Computed values

With HSE06 on r2SCAN geometries, we obtain for an O atom (bonded to 1 In and 2 Ga; 2.82 Å from the defect) at interstitial H (charge -1; as H on metal; nearest metals Ga at 1.6 Å, In at 2.5 Å, Ga at 2.7 Å, Ga at 2.8 Å and In at 3.5 Å) in amorphous In-Ga oxide (In:Ga = 1:2) (remark: such values missed their lab check; a learned potential made the glass; usually not the lowest form at this charge; includes a lasting rearrangement of the glass) a NQCC C_Q for ¹⁷O of 5.31 MHz. Calculations on the elementary step CHCCHC* → 2CHC* on the Ir(100) surface with optB88-vdW//rev-vdW-DF2 (remark: the same calculation in rev-vdW-DF2 missed its lab check) yield an activation energy from the adsorbed reactant of 1.40 eV. With r2SCAN+rVV10//rev-vdW-DF2, we obtain for CO adsorbed on Ni-terminated δ-Ni2Si(100) (axes b < a < c) precovered with 5.7 CO per nm² (A = 1.05 nm²) (remark: the same calculation in rev-vdW-DF2 missed its lab check on clean surfaces) a ΔE_ads (negative for stable adsorption) of -1.62 eV and a change in adsorption energy relative to the clean surface (positive = weaker binding) of 0.39 eV. With r2SCAN+rVV10//rev-vdW-DF2, we obtain for bond cleavage in adsorbed SiHCl yielding SiCl* + H* on the Mo/Si termination of tetragonal MoSi2(110) (remark: the same calculation in rev-vdW-DF2 missed its lab check; no saddle was found on the path; the top lies below the separated reactants or products) a ΔE_max of the proposed path vs. adsorbed reactant of 0.07 eV.